Calculations on a (100)-oriented Ga3ZnHf3 surface [C2/m] (9.5 Å thick film) with PET-OMat-S (machine-learned potential) yield a surface energy of 1.60 J/m².
Calculations on a (11-20)-oriented Ga2Cu2ScCa surface [P-3m1] (4.3 Å thick film) with HSE06 (remark: doubtful) yield a work function of 3.66 eV.
Calculations on a neutral O interstitial in NbPt8 [I4/mmm] (27-atom cell, Pt-rich) with HSE06 (remark: doubtful: it includes the strain energy of another functional's geometry) yield a formation energy of 1.98 eV.
With PBEsol, we obtain for Ni3W2MoP3 [Amm2] a density of states within about 0.4 eV of the Fermi level of 0.610 states/eV per atom and an energy of mixing from WNiP and MoNiP in the P-62m structure of -2.302 meV/atom.
With PET-OMAD-S (machine-learned potential), we obtain for substitutional Zn on the In site in InCuLa [P31m] (on 1 of 9 sublattice sites) a substitution energy of 0.58 eV.
Calculations on substitutional Pb on the Nb site in monoclinic lanthanum niobate (on 1 of 4 sublattice sites) with PBEsol (remark: doubtful: the moment doesn't fit the electron count, so bands are partly filled on this k-mesh) yield a net spin moment of the cell of 0.858 μB and a largest spin moment on one atom of 0.144 μB.
Calculations on RuIr8 [I4/mmm] with SevenNet-0 (machine-learned potential) yield a shear modulus (Hill average) of 64.19 GPa, a Young's modulus (Hill average) of 180.2 GPa, an elastic constant C11 of 410.5 GPa, an elastic constant C12 of 238.5 GPa, an elastic constant C13 of 281.9 GPa and an elastic constant C33 of 369.7 GPa.
Calculations on the (100) surface of Ag2GaBS4 [I-4] (11.0 Å film) with HSE06 yield an electron affinity of 4.19 eV.
With r2SCAN, we obtain for substitutional Ga on the Sn site in SnGe5SeTe5 [P1] (on 1 of 4 sublattice sites) (remark: doubtful) a substitution energy of 0.28 eV.
Calculations on the (001) surface of Au8Cu [I4/mmm] (7.9 Å film) with PBEsol yield a density of states within about 0.2 eV of the Fermi level of 0.327 states/eV per atom.
Calculations on Sn5AuSb4 [I4/mmm] with HISS yield a density of states within about 0.2 eV of the Fermi level of 0.438 states/eV per atom.
With HSE06, we obtain for the (001) surface of ThPo2Br2 [C2/m] (6.7 Å film) (remark: doubtful: this k-mesh is coarse for a metal) an ionization energy of 5.53 eV.
With rVV10, we obtain for UAsS [P4/nmm] a density of states within about 0.2 eV of the Fermi level of 1.507 states/eV per atom, a spin polarisation near the Fermi level of 83.69 % and a largest spin moment on one atom of 2.207 μB. When it is measured, the ordered moment is 1.2 μB (ZrSiS type, for U).
With LDA, we obtain for a (110)-oriented Au4RhSc5 surface [P4/mmm] (9.4 Å thick film) (remark: doubtful) a density of states within about 0.2 eV of the Fermi level of 0.806 states/eV per atom.
With PBEsol, we obtain for a neutral Al vacancy (site 2 of 3) in GaAlAs2 [P3m1] (36-atom cell, from the pure elements) a formation energy of 3.71 eV.
Calculations on the (110) surface of VMo [Fd-3m] (17.2 Å film) with PBEsol yield a theoretical band gap of 0.00 eV.
Calculations on substitutional Mo on the Bi site (site 2 of 2) in rhombohedral barium bismuthate (on 1 of 6 sublattice sites) with BEEF-vdW (remark: doubtful: it includes the strain energy of another functional's geometry) yield a substitution energy of -4.52 eV.
Calculations on the (110) surface of ScZrIrAg [F-43m] (9.3 Å film) with r2SCAN yield a mean distance to the nearest neighbour of 2.748 Å, a distance between the film's outermost nuclei of 7.196 Å and a shortest distance between two atoms of 2.589 Å.
Calculations on a (11-20)-oriented Ni2LaBaAs2 surface [P-3m1] (6.2 Å thick film) with r2SCAN yield a mean distance to the nearest neighbour of 2.587 Å, a distance between the film's outermost nuclei of 4.617 Å and a shortest distance between two atoms of 2.298 Å.
Calculations on NbZr3C4 [Cmmm] with r2SCAN yield a lattice constant a of 6.582 Å, a lattice constant b of 9.286 Å and a lattice constant c of 3.285 Å.
With r2SCAN, we obtain for Y substituting for Sr in Sr2MnCu3Ge4 [C222] (1 in 6) a density of states within about 0.4 eV of the Fermi level of 0.364 states/eV per atom, a spin polarisation near the Fermi level of 15.07 % and a largest spin moment on one atom of 3.882 μB.
With mBEEF, we obtain for a (10-10)-oriented Fe3As surface [P63/mmc] (8.7 Å thick film) a magnetic moment of 1.94 μB per atom.
Calculations on a (001)-oriented Sn4AuRb3 surface [Pmmn] (13.1 Å thick film) with PBEsol yield an electron affinity of 2.95 eV.
Calculations on Ni substituting for Rh in CaAgRhH6 [F-43m] (1 in 4) with HSE06 yield a substitution energy of 2.85 eV.
With r2SCAN, we obtain for CuYMg11 [C2/m] a lattice constant a of 5.728 Å, a lattice constant b of 14.18 Å, a lattice constant c of 7.600 Å and a β of the conventional cell of 110.9 °.
Calculations on a neutral H-site vacancy in a sheet of H2Cd2O3 (28-atom simulation cell) with HISS (remark: doubtful) yield an ionization energy of 5.25 eV.
Calculations on a (110)-oriented Ni4HfMg3 surface [P4/mmm] (4.3 Å thick film) with PBEsol yield a density of states within about 0.2 eV of the Fermi level of 0.616 states/eV per atom.
Calculations on substitutional Li on the Na site in BiBa3NaO6 [R-3c] (on 1 of 4 sublattice sites) with r2SCAN yield a lattice constant a of 10.44 Å, a lattice constant c of 12.04 Å, a mean distance from the doped site to its 6 nearest neighbours of 2.417 Å and a change in volume per atom of -0.592 %.
Calculations on substitutional Sc on the La site in OsLaRb2O6 [Fm-3m] (on 1 of 4 sublattice sites) with AM05 yield a density of states within about 0.4 eV of the Fermi level of 0.444 states/eV per atom.
With MACE-MPA-0 (machine-learned potential), we obtain for BiBaSb [C2/c] a volume of 35.3 Å³ per atom.
Calculations on Mn2Ti3O8 [C2/m] with r2SCAN (remark: not the ground state) yield a formation energy of -2.95 eV per atom.
Calculations on a two-dimensional crystal of Pb2GeBr6 [P-31m] (1-layer) with HSE06 yield a theoretical smallest direct gap of 3.373 eV.